Calculated properties

V_O with added N near the a-La<sub>2</sub>O<sub>3</sub>/a-SiO<sub>2</sub> interface, 1.8 Å into the amorphous La2O3 from interface 1 | HSE (remark: one site in one model; shallow levels aren't counted; the passivant doesn't stay bonded at the defect; the defect moves or rebonds away from this site; includes a wider rearrangement of the stack; a more oxidized form may be more stable; its depth differs with its charge) | lowest-formation-energy charge state with the Fermi level at the valence band edge of amorphous La<sub>2</sub>O<sub>3</sub>: 5 e | stable charge state at the CBM of amorphous La<sub>2</sub>O<sub>3</sub>: -1 e